{"formula": "tetragonal NbTi8", "sg": "I4/mmm", "xc": "r²SCAN", "plasma frequency [eV]": 4.45, "rms band velocity at the Fermi level [×10⁵ m/s]": 2.97, "bulk resistivity × electron mean free path [×10⁻¹⁶ Ω m²]": 7.90, "ωp,min [eV]": 4.35, "Drude plasma energy (maximum over directions) [eV]": 4.64, "electrical resistivity times electron mean free path (ρ·λ) for transport along the best axis [×10⁻¹⁶ Ω m²]": 7.11}
{"formula": "tetragonal MgAg2AsSe4", "sg": "I-4", "xc": "r2SCAN+rVV10", "plasma frequency [eV]": 1.72, "rms band velocity at the Fermi level [×10⁵ m/s]": 2.38, "bulk resistivity × electron mean free path [×10⁻¹⁶ Ω m²]": 40.7, "ωp,min [eV]": 0.91, "Drude plasma energy (maximum over directions) [eV]": 2.01, "electrical resistivity times electron mean free path (ρ·λ) for transport along the best axis [×10⁻¹⁶ Ω m²]": 30.4}